{"compound": "hydroxylated monoclinic HfO2(-111) (2.3 terminal OH and 2.3 bridging OH per nm²) with adsorbed SiCl4", "system": "molecularly adsorbed at 0.76 per nm²", "method": "r2SCAN+rVV10", "remark": "at best metastable, as a reacted form is lower in r2SCAN+rVV10", "length of the shortest adsorbate-to-surface Cl-Hf bond [Å]": 2.70, "length of the shortest adsorbate-to-surface Si-O bond [Å]": 1.70, "shortest O-H···Cl hydrogen bond length, from surface H to acceptor Cl [Å]": 2.22, "largest Δr(Si–Cl) upon adsorption [Å]": 0.237}
{"compound": "Cl loss from SiCl2I2* to give SiClI2* and Cl* on the Si-terminated (210) facet of TiSi (axis convention b < c < a)", "method": "harmonic transition-state theory on optB88-vdW//rev-vdW-DF2", "remark": "the same calculation in rev-vdW-DF2 missed its lab check on barriers; an adsorbate has partly split; it probably has a faster way to split; no saddle was found on the path", "log10 of the rate constant of the forward reaction in s⁻¹ at 200 °C": 12.0, "log10 of the rate constant of the forward reaction in s⁻¹ at 300 °C": 12.4, "log10 of the rate constant of the forward reaction in s⁻¹ at 400 °C": 12.6}
{"compound": "amorphous InGaZnO_x (In/Ga/Zn molar ratio 2/1/2)", "system": "O atom (bonded to 1 In, 1 Ga and 1 Zn; 1.73 Å from the defect) at an O vacancy holding two H (charge +2; as one H on metal and a hydroxyl; the missing O was bonded to 3 In and 1 Ga; nearest metals Ga at 1.8 Å, In at 2.3 Å, In at 2.5 Å, In at 2.5 Å and Ga at 3.6 Å)", "method": "r2SCAN", "remark": "not checked against measurements; a learned potential made the glass; without the cell's charged background, about 0.2 eV higher per unit of positive charge; with the core hole its sign may differ", "initial-state O 1s core-level binding energy shift relative to the O average in the defect-free film [eV]": 0.07, "initial-state chemical shift of the O 1s XPS binding energy from the same atom's defect-free value [eV]": 0.59}
{"compound": "F-loss channel forming SiH2⁻ in DEA to gaseous SiH2F", "method": "r2SCAN-D4//ωB97X-D3(BJ)", "remark": "not checked against measurements", "Eth (thermochemical, 0 K) [eV]": 4.29}
{"compound": "amorphous InGaZnO_x (In/Ga/Zn molar ratio 1/2/1)", "system": "O atom (neighbours Ga at 1.92 Å (which has 4 O), Ga at 1.94 Å (4 O), In at 2.34 Å (5 O), In at 2.38 Å (6 O); 3.14 Å from the defect) at an O vacancy holding two H (charge +1; as H2; the missing O was bonded to 1 In, 1 Ga and 1 Zn; nearest metals Ga at 2.0 Å, Zn at 2.0 Å, In at 2.9 Å, Ga at 3.1 Å and Ga at 3.2 Å)", "method": "r2SCAN", "remark": "a learned potential made the glass; this form is never the stable one in HSE06", "site-projected s spin magnetisation (PAW sphere) [electrons]": 0.003, "p-projected spin density integrated over the atomic PAW sphere [electrons]": 0.045}
{"compound": "Si substituting for Al at the 180° domain wall on (21-30) in wurtzite AlN", "system": "wall: IDB*, kink spacing: 2½ cells, step: motion of these kinks, biaxial strain normal to polar axis: +4%, defect charge: +1, wall area per defect: 83 Å²", "method": "LDA on r2SCAN+rVV10 geometries", "remark": "not checked against measurements; uncorrected for its images' field, which can attract the wall", "trapping energy of the defect at the domain wall, positive if attractive [eV]": 0.067, "absolute domain-to-domain energy difference of the defect [eV]": 0.001}
{"compound": "wurtzite GaN with Ca on 25% of the cation sites and Hf on 25% of the cation sites", "system": "stress-free, one quasi-random Ga24Ca12Hf12N48 cell, uniform polarization reversal through the layered hexagonal structure", "method": "r2SCAN+rVV10", "remark": "not checked against measurements", "ferroelectric switching barrier [meV per formula unit]": 128.3, "energy of the switched state relative to the initial state, with the dopant sites unchanged [meV per formula unit]": -4.9, "Psp (half the switching charge along c) [μC/cm2]": 98.8}
{"compound": "SiCl2I* on Ni/Si-terminated NiSi(111)", "method": "RPBE//rev-vdW-DF2", "remark": "the same calculation in rev-vdW-DF2 missed its lab check", "formation energy with HCl(g), SiH4(g), HI(g) and H2(g) as reference species [eV]": -2.44}
{"compound": "V_O near the a-SiO2/a-InGaZnO4 interface, model 2", "system": "1.7 Å from interface 1 on the amorphous SiO2 side", "method": "TASK", "remark": "one site in one model; includes a wider rearrangement of the stack; the same calculation in HSE06 missed its lab check", "trap energy ET − EV for the +2/0 transition, with respect to the a-InGaZnO4 valence band [eV]": 1.30}
{"compound": "Ir", "space_group": "Fm-3m", "system": "Cr on Ir's site at the top of the slip by 1/6[11-2] on (111)", "method": "r2SCAN", "m_Cr at the fault-plane nearest site [μ_B]": 2.43, "magnetic moment of the chromium atom at a site remote from the fault plane [μ_B]": 2.23}
{"compound": "an O vacancy with added F near the interface of amorphous Al2O3 on amorphous InGaZnO4", "system": "6.6 Å into the amorphous InGaZnO4 from interface 2", "method": "r2SCAN", "remark": "one site in one model; a lower structure may be missing; not checked against measurements", "binding energy of F relative to a free F atom (positive if bound), Fermi level at the VBM of amorphous InGaZnO4 [eV]": 3.51, "binding energy with respect to atomic F (positive = exothermic binding) at EF = EV + Eg/2 of amorphous InGaZnO4 [eV]": 4.26, "dissociation energy for release of a free F atom, EF = E_CBM of a-InGaZnO4 [eV]": 5.02}
{"compound": "ionizing collision of an electron with a free SiFClI2 molecule producing SiFClI + I⁺ + 2e", "method": "PBE0-D3(BJ)//ωB97X-D3(BJ)", "remark": "not checked against measurements", "Eth (thermochemical, 0 K) [eV]": 13.42}